Simulation summary

* AlB3N4 in Imm2: PBE+D3(BJ) cell parameter a 2.639 angstrom, unit cell dimension b 12.72 angstrom, unit-cell edge length c 4.708 angstrom, density 2.425 g cm⁻³, average nearest-neighbor distance ⟨d_NN⟩ 1.500 angstrom
* Ti in P6/mmm, at 2 GPa: PBE cell parameter a 4.549 angstrom, unit-cell edge length c 2.814 angstrom, density 4.728 g cm⁻³, average nearest-neighbor distance ⟨d_NN⟩ 2.689 angstrom, min. Ti–1NN distance 2.626 angstrom, longest Ti bond length in the first coordination shell 2.980 angstrom; vs measured: Ti (α, hexagonal close-packed, P63/mmc) at ambient pressure: density 4.51 g/cm³ (298 K); Ti (ω, hexagonal, P6/mmm) at ambient pressure: a = 4.625, c = 2.813 Å (298 K)